DFT results

| compound | symmetry | system | functional | result |
|---|---|---|---|---|
| Pt5Ga3 | No. 55 | - | DFT-r2SCAN | interband imaginary permittivity ε″ at 3 eV 13; interband imaginary permittivity ε″ at 5 eV 8.1 |
| Cu3TiCl2F6 | No. 2 | - | r²SCAN+U | average Bader volume of Cu 15.1 Å^3; average Bader volume of Ti 6.5 Å^3; average Bader volume of Cl 30.7 Å^3; average Bader volume of F 14.9 Å^3 |
| Sr2CoIrO6 | No. 2 | - | r²SCAN+U | crystal density 7.04 g/cm³ |
| Fr2RbAsF6 | No. 225 | - | DFT-r2SCAN | electron effective mass m* 1.70 m₀ |
| AgZnTe2 | I-42d | - | r²SCAN+rVV10 | calculated band gap with SOC 0.00 eV |
| CaMgSn | No. 11 | - | DFT-r2SCAN | DOS effective mass m_d* of the conduction band 0.42 m₀; effective DOS N_c (T = 300 K) 6.9e+18 cm⁻³; ΔE to next CB 0.31 eV; effective mass (holes) 0.37 m₀; valence-band density-of-states effective mass 0.56 m₀; N_V (300 K) 1e+19 cm⁻³ |
| Ba2PtGe | No. 38 | - | DFT-r2SCAN | average Ba Bader charge 1.17 e; average Pt Bader charge -1.48 e; average Ge Bader charge -0.87 e |
| CaPt2In | P63/mmc | - | DFT-r2SCAN | unsigned quadrupole coupling constant (QCC) of In 310 MHz; highest nuclear quadrupole resonance frequency of indium 51.6 MHz |
| Cu2Ga2Se3S | No. 5 | - | DFT-r2SCAN | n(Cu 3d) per atom summed over filled states 9.8; barycentre of the filled part of the Cu 3d band referenced to the valence band edge E_v -1.88 eV; n(Ga 4s) per atom summed over filled states 1.0; barycentre of the filled part of the Ga 4s band referenced to the valence band edge E_v -8.08 eV; n(Ga 4p) per atom summed over filled states 1.7; n(Se 4p) per atom summed over filled states 4.6 |
| cubic Laves phase PuAl2 | - | - | DFT-r2SCAN | Al–Al nearest-neighbor distance 2.77 Å; Pu–Al nearest-neighbor distance 3.25 Å |
| La2NiPt3Sb4 | No. 115 | - | DFT-r2SCAN | L* 76; CIELAB red-green coordinate a* 0.00; b* (CIELAB color) 5; CIELAB chroma C* 5 |
| C8H13NO3 | No. 2 | - | r²SCAN+rVV10 | zz component of the N electric-field-gradient tensor in its principal axis system -10.8 ×10²¹ V/m²; nitrogen electric field gradient (EFG) asymmetry parameter 0.97; unsigned quadrupole coupling constant (QCC) of N 5.31 MHz; highest nuclear quadrupole resonance frequency of nitrogen 5.27 MHz |
| BaRhBiSb | No. 63 | Mössbauer hyperfine parameters of 121Sb | r²SCAN+rVV10 | Sb Mössbauer isomer shift with respect to InSb 1.11 mm/s; Sb quadrupole interaction eQV_zz 7.08 mm/s; zz component of the Sb electric-field-gradient tensor in its principal axis system -16.1 ×10²¹ V/m²; antimony electric field gradient (EFG) asymmetry parameter 0.13 |
| Ni2CuZn | No. 139 | - | DFT-r2SCAN | resistivity–mean free path product along the worst axis 8.55 ×10⁻¹⁶ Ω m² |
| ScCrRh4Ga2 | No. 123 | - | r²SCAN + spin-orbit coupling | MAE/V 0.14 MJ/m³; E_MCA 0.10 meV per magnetic atom |
| Rb4La3SbS8 | No. 166 | - | r²SCAN+rVV10 | electron eff. mass (ab plane) 0.83 m₀; m_e* along c 0.76 m₀ |